{"formula": "an SnS-type monolayer of SnS", "case": "at -2% biaxial strain, relaxed from a polar start", "xc": "r²SCAN+rVV10", "remark": "not checked against measurements", "shortest Sn–S bond length for 5-coordinate Sn [Å]": 2.57, "d_max(Sn–S) for 5-coordinated Sn [Å]": 3.20}